The reaction Ru(tmm)(CO)3 → C7H5O3Ru* + H* (by C-H scission; Ru(tmm)(CO)3 = tricarbonyl(trimethylenemethane)ruthenium) at a full inhibitor layer of butanethiol (bound by BuSH → C4H9S* + ½ H2; 5.4 per nm²), less one molecule per cell, on bare platinum(111) (lateral cell area: 1.67 nm²) was studied in rev-vdW-DF2//r2SCAN+rVV10 (remark: not checked against measurements), where its ΔE, separated reactants → adsorbed products equals 0.66 eV.
the reaction CH$_{3}$C(O)NCH$_{2}$* + O* → CH$_{3}$C(O)NCH* + OH* on the Co(0001) surface was studied in optB88-vdW//rev-vdW-DF2 (remark: not checked against measurements), where its reaction energy with each species adsorbed separately equals 0.31 eV.